Crystal	Space group	System	Functional	Result	observed
NiRhHf4	No. 216	-	DFT (PBE)	lattice constant a 12.17 Å	-
WSnS4	No. 10	pressurized to 1 GPa	rev-vdW-DF2	lattice constant a 5.456 Å; length of lattice vector b 3.439 Å; unit cell dimension c 6.559 Å; mass per unit volume 5.819 g/cc; mean distance to the closest neighbouring atom 2.442 Å; minimum distance from S to its nearest neighbors 2.375 Å	-
NiAs-type MoN	-	(0001)-plane biaxial strain: +0.75%	DFT (PBEsol)	lattice constant a 2.854 Å; unit cell dimension c 5.615 Å; mass per unit volume 9.220 g/cc; mean distance to the closest neighbouring atom 2.165 Å; minimum distance from N to its nearest neighbors 2.165 Å; maximum first-shell N–neighbour separation r_max 2.165 Å	unstrained MoN (hexagonal): density = 9.18 g/cm³ (theoretical density)
Sn2CuPt	No. 164	-	DFT (LDA)	lattice constant a 4.068 Å; unit cell dimension c 5.194 Å; mass per unit volume 11.07 g/cc; mean distance to the closest neighbouring atom 2.635 Å; minimum distance from Sn to its nearest neighbors 2.672 Å; maximum first-shell Sn–neighbour separation r_max 2.695 Å	-